Computed values

- trigonal Li₂Zn₂Mo₃N₆ (space group P3m1, #156): PBEsol density 7.09 g/cm^3
- chalcopyrite InAlAs₂: r²SCAN electronic dielectric constant 9.80